crystal & symmetry & system & theory & static relative permittivity \\
\hline
ordered Mg$_{0.8}$Zn$_{0.2}$O & I4/m & - & r2SCAN & 11.7 \\
CaBi2SnO6 & R3 & +1% uniaxial strain along [11-20] & PBEsol & 36.9 \\
Cs$_3$PS$_3$ & R3m & +1.5% uniaxial strain along [1-100] & r2SCAN & 9.0 \\
BeZnTe$_2$ & Cm & - & r2SCAN & 9.4 \\
KGaPH & P3m1 & - & r2SCAN+D4 & 8.9 \\
CdZn$_7$Se$_2$Te$_6$ & Pmm2 & +0.8% biaxial strain in the (010) plane & r2SCAN & 10.7 \\
ordered Sr$_{0.5}$Ca$_{0.5}$O$_2$ & C2 & - & PBEsol & 9.1 \\
SrGaScS$_4$ & P4/nbm & on the lattice of SrGaAlS4 & r2SCAN & 9.8 \\